Compound	Space group	System	Theory	Result
tetragonal Zn2SnSiN4	I-4	neutral tin vacancy, supercell of 40 atoms	PBEsol	total magnetic moment per cell 4 μ_B; maximum spin magnetic moment on a single atom 0.517 μ_B
Ti3Sn	Pmmn	-	BEEF-vdW	ΔE_f -0.26 eV per atom